Calculated properties

Mg11 Sc1 Zn1 (#12) | PBEsol | near-Fermi-level density of states (DOS, window half-width ≈ 0.4 eV): 0.446 states/eV per atom
Li2 Mg1 O4 Ti1 (#119), V_O⁰ (6-fold site), simulation box of 40 atoms | PBEsol (remark: doubtful: the moment doesn't fit the electron count, so bands are partly filled on this k-mesh) | net spin magnetic moment per cell: 1.111 Bohr magnetons | largest atomic spin magnetic moment: 0.096 Bohr magnetons